Calculated properties

formula & system & functional & remark & result \\
\hline
free-standing Hf0.5Zr0.5O2 slab (parent phase: polar orthorhombic Pca21, orientation: (100), cation layers: 12) & c-axis polarization, alternating hafnium and zirconium planes, uncovered surfaces & r2SCAN+rVV10 & not checked against measurements & out-of-plane distance between metal-ion layers 1 and 2, numbered from the positively poled face 2.653 Å; out-of-plane distance between metal-ion layers 2 and 3, numbered from the positively poled face 2.644 Å; out-of-plane distance between metal-ion layers 3 and 4, numbered from the positively poled face 2.633 Å; out-of-plane distance between metal-ion layers 4 and 5, numbered from the positively poled face 2.628 Å; out-of-plane distance between metal-ion layers 5 and 6, numbered from the positively poled face 2.626 Å; out-of-plane distance between metal-ion layers 6 and 7, numbered from the positively poled face 2.626 Å \\
a free-standing (110) film of 3 cation layers cut from non-polar orthorhombic (Pbcn) HfO2 & indexed on a 4.9 × 5.7 × 5.2 Å cell, bare & r2SCAN+rVV10 & not checked against measurements & cation interlayer distance d_1,2, counted from the surface and averaged over the two sides of the slab 3.689 Å \\
free-standing ZrO2 slab (parent phase: polar orthorhombic Pca21, orientation: (111), cation layers: 5) & polar c axis, 1 O replaced by N on the positive surface and 1 by F on the negative surface per 46 Å² cell & r2SCAN+rVV10 & not checked against measurements & out-of-plane distance between metal-ion layers 1 and 2, numbered from the positively poled face 2.933 Å; out-of-plane distance between metal-ion layers 2 and 3, numbered from the positively poled face 2.970 Å; out-of-plane distance between metal-ion layers 3 and 4, numbered from the positively poled face 2.972 Å; out-of-plane distance between metal-ion layers 4 and 5, numbered from the positively poled face 2.954 Å \\